CdIn8 [I4/mmm] / OFR2 / D(E) averaged from about 0.4 eV below to about 0.4 eV above E_F 0.428 states/eV per atom